Calculated properties

crystal & symmetry & system & theory & remark & result \\
\hline
monoclinic ZrO$_2$ & - & osmium-on-zirconium substitution (OsZr), charge +2, spin 1, about C1 symmetry, nucleus: O with 1 Os at 1.88 Å and 2 Zr at 2.24 to 2.29 Å, 1.88 Å from the atom with the most spin & r2SCAN on HSE06 geometries & - & quadrupole coupling eQVzz/h of ¹⁷O -5.02 MHz; net spin on the atom (in its Voronoi cell) 0.147 electrons \\
inward diffusion of B at the Ni/Si-terminated NiSi(111) surface & - & axes b < a < c, 1.3 B atoms/nm², from its most stable site up to 2.15 Å deep to that 2.15 to 4.3 Å deep & BEEF-vdW on rescaled rev-vdW-DF2 geometries & not checked against measurements; the saddle leads to a state with a displaced host atom; not the effective barrier, as the route passes a lower minimum that would trap the atom & energy of the saddle point relative to the starting site (without zero-point energy) 1.13 eV \\
4H-SiC & - & iron-on-silicon substitution (FeSi), Si_h site, net magnetic moment 5 μB when the charge is -1 and 4 μB when it is -2 & DFT (r2SCAN) & one charge would lose its carrier to a band; this method missed its lab check & transition level above valence band (-1/-2) 2.63 eV; transition level below conduction band (-1/-2) -0.02 eV \\
α-quartz SiO$_2$(0001) with Si–O–Si bridges closing the surface and no hydroxyls & - & surface O atom (bonded to 2 Si, and to Al of the adsorbate; 0.1 Å above the adsorbate-free surface's top heavy atom) beside intact adsorbed AlMe2Cl, 0.70 nm⁻² coverage & r2SCAN+rVV10 & - & bond length O-Si 1.65 Å; bond length O-Al (to the adsorbate) 2.25 Å \\
Si(100)-(2×1), with one H on each dimer atom & - & band of the bend of BH bonded to B and Si (mixed with the torsion of BH2 bonded to B; wag of BH2 bonded to B; the lower in wavenumber of 2 such; one mode per cell) at the reacting site after the step Si-H* + B2H6 → Si-B2H5* + H2, 1.2 nm² cell & rev-vdW-DF2 & the product may have lower forms & harmonic wavenumber 829 cm-1 \\
gaseous SnMe2I2 & - & name: diiododimethyltin & binary-encounter-Bethe (BEB) theory on G0W0 levels//ωB97X-D3(BJ) & this method missed its lab check & peak total electron-impact ionization cross section 21.7 Å² \\
orthorhombic HfO$_2$ & No. 29 & titanium–aluminum defect pair (TiHf–AlHf), lowest-energy configuration for each charge state & hybrid DFT (HSE06) & the pair may not be bound; the supercell may bias an open shell's anisotropy; it may have changed its form; not checked against measurements & change in formation energy at -2% biaxial strain in the (001) plane (charge -2, Fermi level at the valence band top) -157 meV \\
gaseous Co(acac)(C2H4) & - & name: (acetylacetonato)(ethylene)cobalt & ωB97X-D3(BJ) & - & Hirshfeld charge on the Co atom 0.29 e; Hirshfeld charge on the acetylacetonato ligand -0.26 e; Hirshfeld charge on the ethylene ligand -0.03 e; Hirshfeld spin population on the Co atom 2.04; Hirshfeld spin population on the acetylacetonato ligand 0.07; Hirshfeld spin population on the ethylene ligand -0.11 \\